Calculated properties

[rev-vdW-DF2 on r²SCAN+rVV10 geometries] porous low-k organosilicate glass (SiCOH) with two methyl groups per three Si atoms (simulated as Si₂₇C₁₈O₄₅H₅₄), reaction Si-CH3 + HF → Si-F + CH4 of one molecule with one Si-CH3 bond, at one 1.84 Å bond picked as typical, with the attacked Si bonded to 3 O and 1 C, and the leaving C to 3 H and 1 Si at angles of 110°, 111° and 112° to the bond (remark: the same calculation in r2SCAN+rVV10 missed its lab check on reaction energies; the glass is a bond-switching model): reaction energy ΔE (from the isolated molecule and bare glass, byproduct released as gas, negative if favorable) = -1.42 eV
[r²SCAN+rVV10//rev-vdW-DF2] scission of CH₃CH₂CH₂* into CH₃CHCH₂* and H* on Si-terminated MnP-type RhSi(011) (cell axes ordered b < a < c) (remark: not checked against measurements): ΔE of reaction with adsorbates at infinite separation = 0.64 eV
[optB88-vdW//rev-vdW-DF2] dissociation of adsorbed CH₃N(CH)NH into adsorbed CH₃N(CH)N and H on Pt(111) (remark: not checked against measurements): ΔE of reaction with adsorbates at infinite separation = 0.27 eV
[optB88-vdW//rev-vdW-DF2] SiHI(ads) → SiH(ads) + I(ads) on Si-terminated IrSi(011) (axes b < a < c) (remark: not checked against measurements): ΔE of reaction with adsorbates at infinite separation = 0.09 eV
[PBE0-D3(BJ) on r²SCAN+rVV10 geometries] hydrogenated amorphous silicon nitride (SiN:H) with 20% H (modelled as Si44N62H26), reaction Si-H + CH3OH → Si-OCH3 + H2 of one molecule with one Si-H bond, at one 1.47 Å bond picked as typical, with the attacked Si bonded to H at 1.47, N at 1.70, N at 1.73 and N at 1.78 Å, and the leaving H to 1 Si (remark: the same calculation in r2SCAN+rVV10 missed its lab check on reaction energies; the glass is a bond-switching model): reaction energy ΔE (from the isolated molecule and bare glass, byproduct released as gas, negative if favorable) = -0.63 eV
[optB88-vdW//rev-vdW-DF2] SiHF₂* → SiF₂* + H* on the Si-terminated C54-TiSi₂(111) surface (remark: not checked against measurements): ΔE of reaction with adsorbates at infinite separation = -0.06 eV
[optB88-vdW//rev-vdW-DF2] dissociation of adsorbed cyclo[C(CH₂CH₃)(SiCl)CHCHCHCH] into adsorbed EtCp and SiCl on the Ni/Si-terminated (111) surface of NiSi (remark: not checked against measurements; the surface itself rearranges): ΔE of reaction with adsorbates at infinite separation = -0.78 eV
[rev-vdW-DF2] the reaction Rh(CH3)(CO)2* + H* → Rh(CO)2* + CH4* on Rh(111) (remark: this method puts whole depositions too far uphill): ΔE of reaction with adsorbates at infinite separation = -0.08 eV